formula  symmetry  case  method  result
Ba1 Ge7 P12  R-3  -  r2SCAN  K0 50 GPa
Ca2 O8 Sn3  C2/m  -  r2SCAN  volume 13.9 A^3/atom
Na2H4Te2O7  P-1  -  r2SCAN+rVV10  ρ 3.71 g/cm3; ΔE vs. competing phases -6 meV per atom; atomization energy per atom 3.77 eV per atom
Li5 Nb1 O5  C2/m  (010) surface  r2SCAN  ionization potential 5.73 eV